Simulation summary

We ran DFT (r2SCAN) on (V_As + H) near the interface of cation-terminated In0.5Ga0.5As(001) with overlying Al2O3 (interface 1 (cation-terminated upper (001) face of In0.5Ga0.5As under Al2O3), 2.0 Å into In0.5Ga0.5As) (remark: one site in one model; one charge is only metastable; the passivant doesn't stay bonded at the defect; includes a wider rearrangement of the stack; its depth differs with its charge; the same calculation in HSE06 missed its lab check) and found that its transition level above valence band of In0.5Ga0.5As (+4/+2) is -0.37 eV, its transition level above valence band of In0.5Ga0.5As (+2/+1) is 0.25 eV, its transition level above valence band of In0.5Ga0.5As (+2/0) is -0.05 eV and its transition level above valence band of In0.5Ga0.5As (+1/0) is -0.36 eV.